{"formula": "Ga6NP5", "sg": "P3m1", "case": "-1% biaxial strain in the (0001) plane", "xc": "r2SCAN meta-GGA", "lattice constant a [Å]": 3.722, "lattice constant c [Å]": 18.46, "density [g/cm³]": 4.402, "mean distance to the nearest neighbour [Å]": 2.243, "shortest distance from Ga to its first shell of neighbours [Å]": 1.959, "longest distance from Ga to its first shell of neighbours [Å]": 2.353}
{"formula": "Zr2S2SeTe", "sg": "Pm", "xc": "rVV10", "volume [Å³/atom]": 26}
{"formula": "Bi2AuAgSr2", "sg": "P-4m2", "case": "+1% axial strain in the [100] direction", "xc": "DFT (PBEsol)", "density of states within about 0.2 eV of the Fermi level [states/eV per atom]": 0.095, "energy relative to the unstrained cell [meV/atom]": 0.475, "uniaxial stress, positive in tension [GPa]": 0.513}
{"formula": "CdAgCsSe2", "sg": "I-4m2", "case": "lattice fixed to that of CsAgCdTe2", "xc": "HSE06 hybrid DFT", "mean distance to the nearest neighbour [Å]": 3.055, "mean distance from the Se site to its 4 nearest neighbours [Å]": 2.790}
{"formula": "Cu6GdLaCa", "sg": "P6_3/mmc", "xc": "HSE06 hybrid DFT", "net moment [μB/atom]": 0.8}
{"formula": "YCa3NP2", "sg": "Immm", "case": "+0.75% axial strain in the [001] direction", "xc": "r2SCAN meta-GGA", "hole mass (harmonic mean over directions) [m_e]": 0.309, "energy relative to the unstrained cell [meV/atom]": 0.485, "uniaxial stress, positive in tension [GPa]": 0.999}
{"formula": "IrCu5", "sg": "R32", "xc": "r²SCAN+rVV10", "density of states within about 0.2 eV of the Fermi level [states/eV per atom]": 0.441}
{"formula": "GaNi2Ti", "sg": "P4/mmm", "case": "-0.8% isotropic strain within the (001) plane", "xc": "r2SCAN meta-GGA", "strain normal to the (001) plane [%]": 0.927}